First-principles data

At the LDA level, the (11-20) surface plane of hexagonal InTi₂N (space group P6₃/mmc, #194) (7.6 Å thin film) (remark: doubtful: it includes the strain energy of another functional's geometry) shows a specific surface energy of 2.26 J/m^2.

According to GGA-PBEsol, the neutral point defect Ge_Mg in orthorhombic MgYbGe (space group Pnma, #62) (24-atom supercell) has a near-Fermi-level density of states (DOS, window half-width ≈ 0.4 eV) of 4.446 states/eV per atom.

According to HSE, the point defect Al_Zn in orthorhombic Zn₂MgSrF₈ (space group Cmmm, #65) (1/8 substitution) (remark: doubtful: it includes the strain energy of another functional's geometry) has a substitutional energy of -1.82 eV.

At the GGA-PBEsol level, the point defect Fe_V in trigonal VZr₂CN₂ (space group P3m1, #156) (1/4 substitution) shows a near-Fermi-level density of states (DOS, window half-width ≈ 0.4 eV) of 0.323 states/eV per atom, a spin polarisation near the Fermi level of -4.65 %, a total spin magnetic moment of the cell of 3.173 μ_B and a largest on-site spin moment of 1.899 μ_B.

According to GGA-PBEsol, the (100) surface of ScNb2B4 (space group Immm) (7.8 Å film) has a near-Fermi-level density of states (DOS, window half-width ≈ 0.2 eV) of 0.475 states/eV per atom.

According to GGA-PBEsol, the neutral point defect Vac_Cr in tetragonal Ti₃CrC₂N₂ (space group P4mm, #99) (32-atom supercell) has a near-Fermi-level density of states (DOS, window half-width ≈ 0.4 eV) of 0.324 states/eV per atom, a spin polarisation near the Fermi level of 6.86 %, a total spin magnetic moment of the cell of 2.3 μ_B and a largest on-site spin moment of 1.735 μ_B.

At the GGA-PBEsol level, tetragonal PtU₂C₂ (space group I4/mmm, #139) shows a total magnetic moment per atom of 0.47 μB per atom.

According to GGA-PBEsol, the point defect Cl_S (site 1 of 2) in triclinic Zr₆B₂CS₃ (space group P-1, #2) (1/9 substitution) has a substitutional energy of 0.95 eV.